Crystal & Functional & Remark & Result \\
\hline
amorphous Si0.55Al0.32La0.13O1.427N0.232 & r²SCAN+rVV10 & a learned potential made the glass & mass density 3.322 g/cm3; Young's modulus 103 GPa; average cation coordination number 4.56; average bond distance 1.896 angstrom; energy of formation from the elements -2.84 eV atom⁻¹ \\
amorphous Ge18Sb16Ga8Se58 & r²SCAN with HSE06's shift & a learned potential made the glass; this method failed a lab check: Tauc gap, between like materials & theoretical optical band gap (Tauc) 1.45 eV \\
amorphous 58.2ZrO2–22.7La2O3–19.1Al2O3 (mol%) & r²SCAN+rVV10 & a learned potential made the glass & mass density 5.304 g/cm3; Young's modulus 116 GPa; average cation coordination number 6.04; average bond distance 2.196 angstrom; energy of formation from the elements -3.61 eV atom⁻¹ \\
amorphous Sn80In12Zn8 oxide & r²SCAN+rVV10 & a learned potential made the glass & mass density 6.458 g/cm3; Young's modulus 125 GPa; average cation coordination number 5.71; average bond distance 2.073 angstrom; energy of formation from the elements -1.73 eV atom⁻¹ \\
melt-quenched amorphous Al0.84Hf0.11Ba0.05OxNy (N/(N+O) = 0.13) & r²SCAN+rVV10 & a learned potential made the glass & mass density 4.198 g/cm3; Young's modulus 157 GPa; average cation coordination number 4.81; average bond distance 1.950 angstrom; energy of formation from the elements -3.02 eV atom⁻¹ \\
amorphous As20Ge19Se40.9S20.1 & a learned potential & - & mass density 3.712 g/cm3; number density of atoms 33.11 atoms/nm³; mean coordination number ⟨r⟩ 2.595 \\
amorphous Ge50Si13Se37 & r²SCAN with HSE06's shift & a learned potential made the glass; this method failed a lab check: Tauc gap, between like materials & theoretical optical band gap (Tauc) 0.826 eV \\
amorphous Hf0.62Mg0.23Zr0.15O1.057N0.475 & r²SCAN with HSE06's shift & a learned potential made the glass & theoretical optical band gap (Tauc) 3.71 eV; refractive index at 633 nm 2.270 \\
amorphous Zr73La27 oxide & r²SCAN+rVV10 & a learned potential made the glass & mass density 5.693 g/cm3; Young's modulus 116 GPa; average cation coordination number 6.58; average bond distance 2.244 angstrom; energy of formation from the elements -3.70 eV atom⁻¹ \\
amorphous Hf0.55Al0.45O1.121N0.436 & r²SCAN with HSE06's shift & a learned potential made the glass & theoretical optical band gap (Tauc) 4.18 eV; refractive index at 633 nm 2.134 \\
amorphous Hf0.54Al0.29Y0.17O0.941N0.553 & r²SCAN with HSE06's shift & a learned potential made the glass & theoretical optical band gap (Tauc) 3.87 eV; refractive index at 633 nm 2.215 \\
amorphous As27Ge8Te58.5S6.5 & r²SCAN+D3 & a learned potential made the glass & form. energy 0.0670 eV atom⁻¹ \\
amorphous Zr0.58La0.42O0.858N0.621 & r²SCAN with HSE06's shift & a learned potential made the glass & theoretical optical band gap (Tauc) 3.12 eV; refractive index at 633 nm 2.451 \\
amorphous 44.7SiO2–19.9Al2O3–31.1TiO2–4.3P2O5 (mol%) & DFT (r2SCAN) & a learned potential made the glass & zero-frequency dielectric constant 8.55 \\
amorphous La0.66Al0.34O1.167N0.222 & r²SCAN+rVV10 & a learned potential made the glass & mass density 5.494 g/cm3; Young's modulus 91.3 GPa; average cation coordination number 5.64; average bond distance 2.324 angstrom; energy of formation from the elements -3.19 eV atom⁻¹ \\
amorphous Si93Zr7 oxynitride with 76% N & r²SCAN+rVV10 & a learned potential made the glass & mass density 3.145 g/cm3; Young's modulus 204 GPa; average cation coordination number 4.11; average bond distance 1.765 angstrom; energy of formation from the elements -1.49 eV atom⁻¹ \\